Calculated properties

Within TASK, the (010) surface of YWN3 in Pmc21 (5.9 Å film) is found to have a calculated band-gap energy of 2.30 eV.

Within HSE06, the (10-10) Mg2Rh surface in P-62m (12.9-Å-thick slab) is found to have a WF of 3.64 eV.